DFT results

When CsKO$_4$Os (I-4) is calculated with HSE06 hybrid DFT, the calculated energy band gap is 2.75 eV.

When BaSn2S3 (I4/mmm) is calculated with r2SCAN meta-GGA, the electron band mass is 0.17 m_0.